Calculated properties

Crystal	Space group	Case	Functional	Remark	Result
one Cl atom replacing one O atom in amorphous In-Ga-Zn oxide (In:Ga:Zn atomic ratio 1:4:1)	-	mean over sites	HISS	a learned potential made the glass; not checked against measurements; some of its traps are shallow in r2SCAN, and may ionise in a larger cell	transition level ε(+/-) measured down from the CBM -0.25 eV
interstitial H in amorphous Sn-Zn oxide (Sn:Zn = 1:2)	-	154-atom sample no. 1	HISS	a learned potential made the glass; not checked against measurements	E<sub>c</sub> − E(+1/-1) between the ground-state sites of the two charge states (q = -1: hydride only) -0.54 eV; E<sub>c</sub> − E(+1/-1), lowest-energy site for each charge state -0.07 eV
one F atom replacing one O atom in amorphous In-Ga-Zn oxide (In:Ga:Zn atomic ratio 10:1:1)	-	at an O site originally bonded to Zn at 2.03 Å, In at 2.13 Å, In at 2.16 Å, In at 2.37 Å	HSE	a learned potential made the glass; not checked against measurements; one site in one model; one of its charges may have a lower form; includes a lasting rearrangement of the glass	transition level ε(+/-) measured down from the CBM -0.75 eV
interstitial O in amorphous Ga-Zn oxide (Ga:Zn = 1:2)	-	at a site where it rests at charge 0 as a peroxide ion, with O bonded to Zn at 1.97 Å, Zn at 2.04 Å, Zn at 2.20 Å, and O bonded to Zn at 2.01 Å, Ga at 2.20 Å, Zn at 2.50 Å	HSE	a learned potential made the glass; not checked against measurements, and a related check on crystals missed; the RPA puts such levels lower in energy; one site in one model	transition level ε(0/2-) measured down from the CBM 1.10 eV
a-In-Ga-O (In:Ga = 1:1) containing an O_i defect	-	at a site where it rests at charge 0 as a peroxide ion, with O bonded to Ga at 1.89 Å, In at 2.21 Å, and O bonded to In at 2.15 Å, Ga at 2.27 Å, In at 2.37 Å	r²SCAN	a learned potential made the glass; not checked against measurements, and a related check on crystals missed; the RPA puts such levels lower in energy; one site in one model	transition level ε(0/2-) measured down from the CBM 1.06 eV
Ga on B's site beside an adatom of H in free-standing monolayer h-BN	-	-	rev-vdW-DF2	the conduction band edge is a weakly bound state; such values missed their lab check	transition level ε(+/0) measured down from the CBM 4.08 eV; transition level ε(0/-) measured down from the CBM 2.54 eV
amorphous indium tin zinc oxide (In:Sn:Zn = 4:1:1 in atomic ratio) with interstitial hydrogen	-	150-atom sample no. 3	r²SCAN	a learned potential made the glass; not checked against measurements; the RPA puts such levels lower in energy; the trap may ionise in a larger cell	E<sub>c</sub> − E(+1/-1), lowest-energy site for each charge state -1.17 eV
self-trapped holes (a peroxide at charge +2) in amorphous Ga-Zn oxide (Ga:Zn = 2:1)	-	on atoms within a few Å of an O site at the top of the valence band, originally bonded to Ga at 1.82 Å, Zn at 1.85 Å, Zn at 1.91 Å	HISS	a learned potential made the glass; not checked against measurements, and a related check on crystals missed; one site in one model	transition level ε(2+/0) measured down from the CBM 2.91 eV; transition level ε(2+/0) measured from the VBM 1.20 eV
a-In-Zn-O (In:Zn = 2:1) containing an O_i defect	-	at a site where it rests at charge 0 as a peroxide ion, with O bonded to In at 2.11 Å, In at 2.23 Å, and O bonded to Zn at 1.97 Å, In at 2.20 Å	HISS	a learned potential made the glass; not checked against measurements, and a related check on crystals missed; a single hole may be bound too weakly; one site in one model; includes a lasting rearrangement of the glass	transition level ε(0/-) measured down from the CBM 0.65 eV; transition level ε(-/2-) measured down from the CBM 1.59 eV; transition level ε(0/-) measured from the VBM 2.20 eV; transition level ε(-/2-) measured from the VBM 1.26 eV
amorphous InGaZnO<sub>4</sub> with one O atom replaced by F	-	at an O site originally bonded to Zn at 1.96 Å, In at 2.03 Å, In at 2.08 Å	HSE	a learned potential made the glass; not checked against measurements; one site in one model; one of its charges may have a lower form; the ion has left its site, so it's more like an interstitial near a neutral vacancy; includes a lasting rearrangement of the glass	transition level ε(+/-) measured down from the CBM -0.13 eV
tetragonal PbTiO3	P4mm	Nb on Ti's site	HSE	a less sure level; may be too deep; less sure for a partly filled d or f shell; the host's gap is unsure; this method missed its lab check	transition level ε(+/0) measured down from the CBM 0.29 eV
molecule of O<sub>2</sub> occupying an interstice in an amorphous oxide of Ga and Zn in the atomic ratio 5:1	-	mean over sites beside voids	HSE	a learned potential made the glass; not checked against measurements, and a related check on crystals missed	transition level ε(0/2-) measured down from the CBM 1.00 eV; transition level ε(0/-) measured down from the CBM 1.12 eV; transition level ε(-/2-) measured down from the CBM 0.89 eV
amorphous indium gallium zinc oxide (In:Ga:Zn = 2:1:2 in atomic ratio) with interstitial oxygen	-	at a site where it rests at charge 0 as a peroxide ion, with O bonded to Zn at 1.94 Å, Zn at 1.95 Å, and O bonded to Ga at 1.90 Å, Zn at 2.10 Å	r²SCAN	a learned potential made the glass; not checked against measurements, and a related check on crystals missed; a single hole may be bound too weakly; one site in one model; includes a lasting rearrangement of the glass; a lower form of another sort isn't counted	transition level ε(0/-) measured down from the CBM 0.15 eV; transition level ε(-/2-) measured down from the CBM 0.92 eV; transition level ε(-/2-) measured from the VBM 0.24 eV
a-In-W-O (In:W = 5:1) containing an H_i defect	-	165-atom sample no. 2	r²SCAN	a learned potential made the glass; not checked against measurements; the RPA puts such levels lower in energy	E<sub>c</sub> − E(+1/-1) between the ground-state sites of the two charge states (q = -1: hydride only) -0.90 eV; E<sub>c</sub> − E(+1/-1), lowest-energy site for each charge state -0.52 eV
interstitial O in amorphous In-Ga-Zn oxide (In:Ga:Zn = 2:3:1)	-	at a site where it rests at charge 0 as a peroxide ion, with O bonded to Ga at 1.90 Å, In at 2.16 Å, and O bonded to Ga at 1.94 Å, Zn at 2.18 Å	HSE06 (relaxed in HSE06)	a learned potential made the glass; not checked against measurements, and a related check on crystals missed; the RPA puts such levels lower in energy; one site in one model; includes a lasting rearrangement of the glass	transition level ε(0/2-) measured down from the CBM 1.40 eV
interstitial H in amorphous In-Sn oxide (In:Sn = 5:1)	-	mean over samples	HSE06 (relaxed in HSE06)	a learned potential made the glass; not checked against measurements; the RPA puts such levels lower in energy	E<sub>c</sub> − E(+1/-1) between the ground-state sites of the two charge states (q = -1: hydride only) -1.42 eV
baddeleyite-type hafnia	-	F incorporated on the O sublattice (FO), on the 4e site with 3 Hf + 1 O neighbours at a mean 2.19 Å	HSE	a charge may not be stable; the host's gap may be too narrow; this method missed its lab check	transition level ε(+/0) measured down from the CBM 0.20 eV; transition level ε(0/-) measured down from the CBM 0.08 eV
F on O's site in amorphous In-Zn oxide (In:Zn = 1:5)	-	at an O site originally bonded to Zn at 1.96 Å, Zn at 1.99 Å, Zn at 2.01 Å, Zn at 2.09 Å	HISS	a learned potential made the glass; not checked against measurements; one site in one model; one of its charges may have a lower form; includes a lasting rearrangement of the glass	transition level ε(+/-) measured down from the CBM -1.02 eV
a-In-Si-O (In:Si = 14:1) containing an H_i defect	-	152-atom sample no. 6	HISS	a learned potential made the glass; not checked against measurements	E<sub>c</sub> − E(+1/-1) between the ground-state sites of the two charge states (q = -1: hydride only) -1.20 eV
amorphous indium hafnium zinc oxide (In:Hf:Zn = 3:1:2 in atomic ratio) with interstitial hydrogen	-	145-atom sample no. 3	HSE	a learned potential made the glass; not checked against measurements; the RPA puts such levels lower in energy	E<sub>c</sub> − E(+1/-1) between the ground-state sites of the two charge states (q = -1: hydride only) -0.68 eV; E<sub>c</sub> − E(+1/-1), lowest-energy site for each charge state -0.35 eV
an O vacancy in amorphous In-Sn-Zn oxide (In:Sn:Zn = 1:1:1)	-	mean over sites	HSE06 (relaxed in HSE06)	a learned potential made the glass; not checked against measurements; the RPA puts such levels lower in energy; leaves out sites that trap nothing, so probably too deep for the whole film; some of its traps are shallow in r2SCAN, and may ionise in a larger cell	transition level ε(2+/0) measured down from the CBM -0.36 eV; (+2/0) charge transition level below the conduction band minimum, after any downhill hop in each charge state -0.49 eV; depth of the +2/0 charge-transition level below the conduction-band minimum, same site for both charge states -0.06 eV
self-trapped holes (a peroxide at charge +2) in amorphous Ga-Zn oxide (Ga:Zn = 1:5)	-	on atoms within a few Å of an O site at the top of the valence band, originally bonded to Ga at 1.89 Å, Zn at 2.02 Å, Zn at 2.08 Å, Zn at 2.16 Å	r²SCAN	a learned potential made the glass; not checked against measurements, and a related check on crystals missed; a single hole may be bound too weakly; one site in one model; includes a lasting rearrangement of the glass; a lower form of another sort isn't counted	transition level ε(2+/+) measured down from the CBM 0.56 eV; transition level ε(2+/+) measured from the VBM 0.81 eV
alpha-quartz germania	P3<sub>1</sub>21	interstitial Mg atom (Mg<sub>i</sub>)	HSE	a lower state may be missing; the host's gap may be too narrow; this method missed its lab check	transition level ε(2+/0) measured down from the CBM 1.53 eV
amorphous In<sub>2</sub>O<sub>3</sub> with one O atom replaced by F	-	at an O site originally bonded to In at 2.10 Å, In at 2.18 Å, In at 2.21 Å, In at 2.22 Å	DD-PBE0	a learned potential made the glass; not checked against measurements; one site in one model; one of its charges may have a lower form; includes a lasting rearrangement of the glass	transition level ε(+/-) measured down from the CBM -0.90 eV